CaNbN2 (R-3m)
functional: DFT (PBEsol)
incompressibility: 208 GPa

Ba4Pt3O9 (P1)
functional: HSE06 hybrid DFT
atomic volume: 16 Å^3/atom

K2RuONCl5 (Pnma), neutral ruthenium vacancy
functional: r²SCAN+rVV10
vacancy-induced change in total magnetic moment: 2 Bohr magnetons

AgScP2Se6 (P-31c)
functional: HSE06 hybrid DFT
computed band gap: 2.4 eV